Computed values

the gas-phase ion-pair formation e⁻ + FeCl2(CO)2 → FeCl(CO)2⁺ + Cl⁻ + e⁻
functional: ωB97M-V//ωB97X-D3(BJ)
remark: not checked against measurements
E_th (thermochemical, 0 K): 7.59 eV

EI fragmentation of gaseous P(SiH3) to P⁺ (P(SiH3) + e⁻ → P⁺ + SiH3 + 2e⁻)
functional: ωB97M-V//ωB97X-D3(BJ)
remark: not checked against measurements
E_th (thermochemical, 0 K): 12.97 eV